{"compound": "Ga2In9Mg", "space_group": "P4/mmm", "method": "r2SCAN", "distance between the nearest indium and gallium atoms [Å]": 3.24, "first-neighbor distance r(In–In) [Å]": 3.24, "distance between the nearest magnesium and indium atoms [Å]": 3.24}
{"compound": "Cu3TiTe2Se2", "space_group": "Cmm2", "method": "r2SCAN", "main component V_zz of the EFG tensor at Se [×10²¹ V/m²]": -12.8, "asymmetry parameter of the electric field gradient at Se": 0.30}
{"compound": "MgTiCo4", "space_group": "F-43m", "method": "r2SCAN", "CIE L*": 81, "CIELAB a*": 4, "yellowness (b*)": -1, "C* (CIELAB color)": 4}
{"compound": "NH4ZrF5·H2O", "space_group": "P21/c", "method": "r2SCAN+rVV10", "energy above the convex hull [meV atom⁻¹]": 0.0, "cohesive energy of the solid [eV atom⁻¹]": 4.42, "mass density [g/cc]": 2.86}
{"compound": "TaCu2LaBa2O8", "space_group": "P4/mmm", "method": "r2SCAN", "elastic stiffness constant C11 [GPa]": 321, "elastic stiffness constant C12 [GPa]": 110, "elastic stiffness constant C13 [GPa]": 74.3, "elastic stiffness constant C33 [GPa]": 171, "elastic stiffness constant C44 [GPa]": 62.5, "elastic stiffness constant C66 [GPa]": 101}
{"compound": "InRuY3", "space_group": "Fmmm", "method": "r2SCAN", "elastic stiffness constant C44 [GPa]": 25.9, "elastic stiffness constant C55 [GPa]": 22.0, "elastic stiffness constant C66 [GPa]": 4.9}
{"compound": "OsPbO3", "space_group": "Fd-3m", "method": "r2SCAN", "distance between the nearest osmium and oxygen atoms [Å]": 1.96, "distance between the nearest lead and oxygen atoms [Å]": 2.61}
{"compound": "Cs4RbU3O12", "space_group": "Im-3m", "method": "r2SCAN", "cell volume per atom [Å3/atom]": 19}
{"compound": "Ti2CrSr3O9", "space_group": "C2/m", "method": "r2SCAN+U", "elastic stiffness constant C44 [GPa]": 121, "elastic stiffness constant C55 [GPa]": 119, "elastic stiffness constant C66 [GPa]": 122, "elastic stiffness constant C15 [GPa]": 3.5, "elastic stiffness constant C25 [GPa]": -0.5, "elastic stiffness constant C35 [GPa]": 3.0}
{"compound": "CuRh2Sr3", "space_group": "R-3c", "method": "r2SCAN", "cell volume per atom [Å3/atom]": 27}
{"compound": "Nb3Ag2TeS6", "space_group": "Amm2", "method": "r2SCAN", "cell volume per atom [Å3/atom]": 20}
{"compound": "PdTa8", "space_group": "I4/mmm", "method": "r2SCAN", "shear modulus μ [GPa]": 76.8, "elastic modulus (E) [GPa]": 205, "Poisson ratio": 0.34, "mass density [g/cc]": 16.3, "K [GPa]": 208, "A^U": 0.06}